According to RPBE + a Boltzmann size-effect model, cubic Li₂RhAl intermetallic [F4̄3m] (orientation-averaged, single crystal, diffuse surface scattering (p = 0)) (remark: not checked against measurements; its bulk resistivity comes from a calculation that missed its lab check) has a square-wire resistivity at 295 K (5 nm wide) of 26.6 μΩ cm, a square-wire resistivity at 295 K (10 nm wide) of 17.0 μΩ cm, a square-wire resistivity at 295 K (20 nm wide) of 12.1 μΩ cm and a square-wire resistivity at 295 K (50 nm wide) of 9.29 μΩ cm.
At the PBEsol ΔSCF on r2SCAN+rVV10 geometries level, a surface Mo atom (bonded to 3 N; 2.2 Å below the surface's top heavy atom; one of 16 alike) of bare (001) β-Mo₂N (remark: its lab check passed, but had no case like this; its calibration, in a metal, may not carry over) shows a core-level Mo 3d5/2 binding energy (from the Fermi level, calibrated to one measured line) of 228.07 eV.
According to ωB97M-V//r2SCAN+rVV10, the reaction Hf* + 4 F* + 4 Hacac(g) → Hf(acac)4(g) + 4 HF(g) at the added Hf atom (originally bonded to 6 F) on HfF₄(100) with an extra HfF₄ formula unit (1.52 nm² supercell) (remark: r2SCAN+rVV10 missed its lab check on which materials etch) has an overall reaction energy per atom removed of 1.72 eV.
At the RPBE//rev-vdW-DF2 level, the reaction Ru(CH2CHCHCH2)(PhEt)(g) → Ru(s) + 8 C(s) + 4 CH4(g) (PhEt: ethylbenzene) (remark: this method missed its lab check, putting depositions too far uphill) shows an electronic reaction energy of -4.37 eV, a reaction free energy with each gas at 1 bar (200 °C) of -6.28 eV, a reaction free energy with each gas at 1 bar (300 °C) of -6.63 eV and a reaction free energy with each gas at 1 bar (400 °C) of -6.97 eV.
At the r2SCAN meta-GGA level, the fluorite NiSi₂(111)/NiSi₂(111) interface (Si termination on both sides) with 8 × 10¹⁴ Cl atoms/cm² (lower layer first, close-packed directions parallel, aligned electrodes) (remark: an idealized interface) shows a mean Bader charge of the interlayer's Cl atoms of -0.76 e, a shortest Cl-Si distance of 2.07 Å and a shortest Cl-Ni distance of 3.63 Å.
At the HSE06 on r2SCAN+rVV10 geometries level, layered hexagonal (held flat) Al0.67Sc0.33N with Mg on 2.08% of the cation sites and Ti on 2.08% of the cation sites (stress-free, one quasi-random Al30Sc16TiMgN48 cell) (remark: not checked against measurements) shows a highest filled level relative to the wurtzite phase's (aligned at the anions) of 1.21 eV and a lowest empty level relative to the wurtzite phase's (aligned at the anions) of -0.35 eV.
According to r2SCAN meta-GGA, an O atom (bonded to 2 In and 1 Ga; 3.32 Å from the defect) at an O vacancy holding one H (charge +1; as H on metal; the missing O was bonded to 3 In and 1 Ga; nearest metals Ga at 1.8 Å, In at 2.3 Å, In at 2.4 Å, In at 2.8 Å and In at 3.7 Å) in amorphous In-Ga oxide (In:Ga = 3:1) (remark: such values missed their lab check; a learned potential made the glass) has a quadrupole coupling C_Q of ¹⁷O of 5.31 MHz and a field-gradient asymmetry η of 0.20.
According to HSE06 hybrid DFT, near-interface Si dangling bond (back bonds: 2 Si, 1 O) in SiO₂ on Si(001) (1.2 Å into the Si from interface 1, total charge 0, reaction: Si• + HCl → Si-Cl + H) (remark: one path at one site in one model; the released atom ends up bonded, not free; an end point may not be fully relaxed; the path dips below its start; the path dips below its end; not checked against measurements) has a reaction energy (final less initial state) of -0.86 eV.